{"formula": "PtCu3", "sg": "Pm-3m", "xc": "PW91", "remark": "doubtful", "mean Fermi velocity ⟨vF⟩ [10⁵ m/s]": 5.612}
{"formula": "W2GeSiO8", "sg": "Pmmm", "xc": "DFT-PBE", "E_f [eV atom⁻¹]": -1.85}
{"formula": "copper silver selenide", "sg": "Cmcm, No. 63", "case": "+1.8% shear strain between [001] and [100]", "xc": "DFT-PBEsol", "energy relative to the unstrained structure [meV/atom]": 0.248, "tangential stress [GPa]": 0.253}
{"formula": "ordered Zr0.25Ti0.75O2", "sg": "Cmmm, No. 65", "case": "-0.8% biaxial strain in the (010) plane", "xc": "vdW-DF", "hole eff. mass (directional harmonic avg.) [m₀]": 2.593}